Calculated properties

WZrNiN4 (Pnma, orthorhombic) by r²SCAN => formation energy from the elements -0.7 eV per atom
TcOsBiO6 (P-31c, trigonal) by r²SCAN => formation energy from the elements -1.3 eV per atom
NiFe (Pmma, orthorhombic) by r²SCAN => formation energy from the elements -0.1 eV per atom
IrCo6 (R-3m, rhombohedral) by r²SCAN => formation energy from the elements 0.1 eV per atom